- amorphous InGaZnO4 of low density (4.75 g/cm³), Zn atom (bonded to 3 O; 3.25 Å from the defect) at an O vacancy holding one H (charge +1; as H on metal; the missing O was bonded to 2 In and 1 Zn; nearest metals In at 1.7 Å, In at 2.4 Å, Ga at 3.1 Å, Zn at 3.3 Å and In at 3.6 Å): HSE06 on r²SCAN geometries (remark: such values missed their lab check; a learned potential made the glass) C_Q(⁶⁷Zn) 57.7 MHz